Computed values

* amorphous In-Ga-O with In:Ga = 1:2, O atom (neighbours Ga at 1.85 Å (which has 4 O), Ga at 1.98 Å (5 O), In at 2.13 Å (5 O); 3.13 Å from the defect) at an O vacancy (charge 0; the missing O was bonded to 4 In; nearest metals In at 1.9 Å, In at 2.1 Å, In at 2.2 Å, Ga at 3.3 Å and In at 3.6 Å): r²SCAN (remark: such values missed their lab check; a learned potential made the glass) C_Q(¹⁷O) 3.50 MHz, quadrupolar asymmetry 0.22
* AlP (F-43m), slip by 1/2[110] on (001), between atomic planes 1.37 Å apart: r²SCAN magnitude of the slip vector 3.874 Å